Calculated properties

DFT (PBE) run on KScNb2O6 (space group P4/mmm, tetragonal) finished: density of states within about 0.2 eV of the Fermi level = 0.509 states/eV per atom
DFT (PBE) run on AsMnO3 (space group I4mm, tetragonal) finished: density of states within about 0.4 eV of the Fermi level = 0.200 states/eV per atom, spin polarisation near the Fermi level = 72.25 %, largest spin moment on one atom = 4.318 μB